First-principles data

r²SCAN gives the Zr-Au-Al compound Zr2Au3Al4 in Cmce a crystal density of 9.26 g/cm3, a formation energy ΔEcp relative to the most competing phases of 3 meV atom⁻¹, an E_coh of 4.61 eV atom⁻¹ and a Fermi-level density of states of 0.29 per eV per atom. the study of adsorption in HSE06+D4 (starting from r2SCAN+rVV10's structures) gives copper tetracyanonickelate(001) in Cmcm a ΔE_ads(CO) at the HSE06-D4 level of -0.17 eV. r2SCAN0 gives the hafnium tin niobium fluoride Hf7Sn8NbF48 in I4/mmm a computed band-gap energy of 3.92 eV. r2SCAN+rVV10 predicts that the mercury cadmium tungsten telluride Hg8Cd3WTe12 in P1 (remark: the magnetic order is undecided) has a magnetic moment of 0.00 Bohr magnetons per atom. r²SCAN gives silver antimony selenide(10-14) in R-3m a specific surface energy of 0.22 J/m². r²SCAN gives the Sc-Fe-Ir compound Sc2Fe3Ir in R-3m a volume per atom of 15.3 Å³ per atom. r²SCAN gives Ba4CaPdSi8B4O28 in Fmm2 a formation energy of -2.98 eV atom⁻¹. B3LYP gives LiCu15Al16Se24S8 in P1 a computed band-gap energy of 2.71 eV.